First-principles data

Formula	Symmetry	Case	expt.	Method	Remark	Result
HfS2	No. 186	-	-	DFT-HSE06	-	calculated direct band gap 2.804 eV
Ti2AlC	No. 166	-1.5% biaxial strain parallel to (11-20), zero out-of-plane strain	-	DFT-PBEsol	-	lowest zone-center optical phonon frequency (negative if imaginary) 188.6 cm⁻¹
NaLi3Sn2O6	No. 1	-	-	DFT-r2SCAN	-	mean Li–neighbor distance (5 nearest neighbors) 2.180 Å
Pb2TiNbO6	P4/mmm	+2% biaxial strain in the (001) plane	-	HISS	-	calculated VBM–CBM gap 0.00 eV
BeAg2SnTe2Se2	No. 5	-	-	DFT-PBEsol	-	highest Γ-point phonon frequency of the simulation cell 470.4 cm⁻¹; alloy formation enthalpy from the I-4 parent compounds BeAg2SnSe4 and BeAg2SnTe4 12.80 meV/atom
CoNi2Cu	No. 123	in the CoPt2Cu lattice	-	DFT-r2SCAN	-	mean nearest-neighbor separation 2.607 Å; mean bond length between the Ni site and its 12 nearest neighbours 2.668 Å
HfRuAl2	No. 216	-	-	DFT-r2SCAN	doubtful: the gap is so narrow that the bands may be inverted	effective mass of electrons 0.29 m₀
In2TeSe	No. 160	-	-	rev-vdW-DF2	-	C44 8.84 GPa; isotropic Poisson ratio (VRH) 0.271
CuBiW2O8	P1	+0.5% biaxial strain in the (001) plane	-	DFT-r2SCAN	-	lowest zone-center optical phonon frequency (negative if imaginary) 43.35 cm⁻¹; average ε∞ 5.997; direction-averaged n(0) 2.449
Zr2As2S	No. 139	-	-	PET-MAD-S 1.6 (machine-learned potential)	without LO-TO splitting	maximum zone-center phonon frequency (no LO-TO splitting) 417 cm⁻¹
AuIn2Sn2Sb	No. 166	-	-	rMS-RPBEl	-	volume per atom 25.6 Å3/atom
PdRuF6	No. 148	+1% biaxial strain parallel to (0001), zero out-of-plane strain	-	DFT-r2SCAN	doubtful: two programs disagree under PBEsol	magnetic moment per atom 0.00 μB/atom
MgYCo4	F-43m	-	-	HSE12s	doubtful; without LO-TO splitting	maximum zone-center phonon frequency (no LO-TO splitting) 307 cm⁻¹
RuCuAl2	No. 225	-	-	DFT-r2SCAN	-	N(E) within ~0.2 eV of EF 0.375 states/eV per atom; avg. Fermi velocity vF 7.284 10⁵ m/s; G_Hill 61.99 GPa; E_VRH 166.8 GPa; C11 210.9 GPa; C12 163.7 GPa
theta-MnN	No. 139	+2.4% biaxial strain parallel to (001), zero out-of-plane strain	unstrained MnN (θ, tetragonally distorted rocksalt, I4/mmm): ordered moment = 3.3 μB (for Mn, 298 K, neutron powder diffraction)	DFT-r2SCAN	-	N(E) within ~0.4 eV of EF 0.292 states/eV per atom; highest Γ-point phonon frequency of the simulation cell 555.0 cm⁻¹; maximum local spin moment 3.541 Bohr magnetons; elastic strain energy 14.48 meV/atom; average in-plane stress (σxx + σyy)/2 (tensile > 0) 9.826 GPa
Ti4Al3Ag	No. 139	-	-	DFT-PBEsol	-	formation enthalpy -0.32 eV atom⁻¹